DFT results

Within optB88-vdW//rev-vdW-DF2, the reaction CH3C(CH2)CH3* + O* → CH3C(CH2)CH2* + OH* on Mo(321) (remark: the same calculation in rev-vdW-DF2 missed its lab check) is found to have an activation barrier from the separately adsorbed reactants of 1.23 eV.
the reaction Ru(EtCp)2* + O* → Ru(cyclo[C(CH2CH3)CCHCHCH])(EtCp)* + OH* on Ru(10-15) was studied in rev-vdW-DF2 (remark: this method missed its lab check), where its activation barrier from the separately adsorbed reactants equals 1.27 eV.
Within RPBE//rev-vdW-DF2, the Rh(CH2CHCHCH2)* + O* → Rh(CH2CHCHCH)* + OH* step on the (111) surface of Rh is found to have an activation barrier from the separately adsorbed reactants of 1.37 eV.